* tetragonal P42/nmc phase of HfO2 with V substituting on 12.5% of the cation sublattice, charge-balanced by vacancies on 3.12% of the cation sites, fully relaxed, single Hf27V4O64 SQS: HSE06 (remark: the same calculation in r2SCAN+rVV10 missed its lab check; the tetragonal cell is distorted, and is tetragonal only on average) average clamped static dielectric constant 28.4, smallest eigenvalue of the static εr tensor at zero strain change 20.2, intermediate principal clamped static permittivity ε^S 28.0, highest principal static k value at fixed strain 36.9